Calculated properties

Task: estimate the HSE06@PBE result for trigonal lanthanum lutetium oxide(11-20) surface (space group #156) (7.5 Å film).
Answer: calculated E_gap 4.3 eV
As measured, bulk LaLuO3 (perovskite, Pnma) has an optical gap of 5.6 eV.